Computed values

With optB88-vdW, we obtain for ordered Sn0.125Si0.875 (P-43m) (+0.5% biaxial strain parallel to (001)) an energy relative to the unstrained cell of 0.511 meV/atom and a mean in-plane stress, positive in tension of 0.731 GPa.

With HSE06@PBE, we obtain for Ge2SiN4 (I-42d) (-1.5% biaxial strain parallel to (100)) a calculated smallest direct gap of 4.296 eV.

With GGA-PBEsol, we obtain for a sheet of GeBiSbTe4 (remark: doubtful) an ionization energy of 5.15 eV.

Experiment gives In2O3 (C-M2O3 type, Ia-3) a formation enthalpy of -926 kJ/mol (298 K). Calculations on Rh2O3(III)-type indium oxide with GGA-PBE yield a formation energy of -1.49 eV/atom.